1. CO adsorbed on a (110) molybdenum surface already carrying 2.3 acetylacetonate groups per square nanometer, 1.75 nm² cell, acac: acetylacetonate: rev-vdW-DF2 (remark: this method missed its lab check on clean surfaces; the layer has a lower arrangement that the search missed) adsorption energy ΔE_ads (exothermic negative) -2.01 eV